Calculations on ordered Zr₀.₇₅Ti₀.₂₅PtPd₂ (space group I4/mmm) with r²SCAN yield an energy of mixing ΔE_mix (reference states: ZrPtPd₂ and TiPtPd₂, both in space group P4/mmm) of 2.663 meV per atom.

With PET-OMAD-S (machine-learned potential), we obtain for ZrTiPt2Pd4 (space group P4/mmm) an energy of mixing ΔE_mix (reference states: ZrPtPd₂ and TiPtPd₂, both in space group P4/mmm) of 6.128 meV per atom.

With HSE, we obtain for ordered Zr₀.₂₅Ti₀.₇₅PtPd₂ (space group I4/mmm) an energy of mixing ΔE_mix (reference states: ZrPtPd₂ and TiPtPd₂, both in space group P4/mmm) of 4.066 meV per atom.